Computed values

[binary-encounter-Bethe (BEB) theory on Hartree-Fock orbitals with an ωB97M-V threshold] gaseous RuH(CO)2, name: dicarbonylhydridoruthenium (remark: not checked against measurements; Hartree-Fock's electronic state may differ from DFT's): Maxwell-averaged electron ionisation rate coefficient ⟨σv⟩ at T_e = 2 eV = 5e-16 m³/s, Maxwell-averaged electron ionisation rate coefficient ⟨σv⟩ at T_e = 3 eV = 3.1e-15 m³/s, Maxwell-averaged electron ionisation rate coefficient ⟨σv⟩ at T_e = 5 eV = 1.7e-14 m³/s, Maxwell-averaged electron ionisation rate coefficient ⟨σv⟩ at T_e = 10 eV = 8e-14 m³/s
[r2SCAN on r2SCAN+rVV10 geometries] non-crystalline SiC hydrogenated to 42 at.% H (cell formula Si40C44H60), one He atom, lowest-energy site in one cell, centered 2.37 Å from the nearest atom of the pristine glass, shortest contact He–H 2.40 Å (remark: not checked against measurements; the glass is a bond-switching model): E_sol (vs. free gas, < 0 if bound) = 0.02 eV